{"compound": "BaBS₃", "space_group": "No. 1", "method": "GGA-PBEsol", "lowest zone-centre optic mode frequency (negative when imaginary) [1/cm]": 52.48, "average high-frequency dielectric constant": 5.010, "long-wavelength refractive index n∞ averaged over polarisation directions": 2.238}
{"compound": "ordered Hg₀.₂₅Zn₀.₇₅Se₀.₅Te₀.₅", "space_group": "No. 160", "method": "HSE06 hybrid DFT", "calculated smallest direct gap [eV]": 0.473}
{"compound": "niobium boride (Nb₂B)", "space_group": "No. 160", "method": "r2SCAN meta-GGA", "remark": "without LO-TO splitting", "highest-frequency Γ mode without LO–TO splitting [1/cm]": 857}
{"compound": "sodium beryllium antimonide (NaBe₄Sb₃)", "space_group": "No. 166", "method": "PET-OMat-S (machine-learned potential)", "volume [Å^3/atom]": 20}
{"compound": "KTaO3", "space_group": "Pm-3m", "system": "+2% uniaxial strain along [111]", "method": "PET-OMAD-S (machine-learned potential)", "lowest zone-centre optic mode frequency (negative when imaginary) [1/cm]": 82.15}
{"compound": "silver tantalum selenide (AgTaSe₃)", "space_group": "No. 63", "method": "r2SCAN meta-GGA", "formation energy from the elements [eV/atom]": -0.6}
{"compound": "NiZnTe", "space_group": "F-43m", "method": "r2SCAN meta-GGA", "remark": "without LO-TO splitting", "highest-frequency Γ mode without LO–TO splitting [1/cm]": 160}
{"compound": "W2Mo4RuRh", "space_group": "Pmmm", "method": "r2SCAN meta-GGA", "mass per unit volume [g/cm3]": 12.96, "average nearest-neighbor distance ⟨dNN⟩ [Å]": 2.538, "cell length a [Å]": 4.939, "cell parameter along the b axis [Å]": 4.947, "c lattice constant [Å]": 5.009, "⟨dNN⟩ (Rh site, 12-fold coordination) [Å]": 2.780}
{"compound": "Ta-V-Al compound TaVAl₂", "space_group": "No. 123", "method": "DFT-LDA", "formation energy from the elements [eV/atom]": -0.2}
{"compound": "tantalum niobium silicide (Ta₂NbSi₂)", "space_group": "No. 127", "method": "r²SCAN+SOC", "volume [Å^3/atom]": 16}
{"compound": "ScIrZn2", "space_group": "I4/mmm", "method": "vdW-DF3-opt1", "remark": "doubtful: it includes the strain energy of another functional's geometry", "formation energy from the elements [eV/atom]": -0.6}
{"compound": "ordered Cs₀.₅K₀.₅SbS₀.₅Se₁.₅", "space_group": "No. 1", "system": "-1.5% biaxial strain in the (001) plane", "method": "r2SCAN meta-GGA", "calculated VBM–CBM gap [eV]": 1.8}
{"compound": "CdGaSbS", "space_group": "R3m", "method": "MVS", "electron effective mass [m_0]": 0.21}
{"compound": "ordered MgSi₀.₅Ge₀.₅P₀.₅Sb₁.₅", "space_group": "No. 1", "method": "HSEsol", "calculated VBM–CBM gap [eV]": 1.2}
{"compound": "iridium aluminum sulfide (IrAlS)", "space_group": "No. 31", "method": "SOGGA", "compression modulus [GPa]": 161}
{"compound": "magnesium manganese phosphide (MgMn₂P₂)", "space_group": "No. 164", "method": "PET-OMat-S (machine-learned potential)", "compression modulus [GPa]": 99}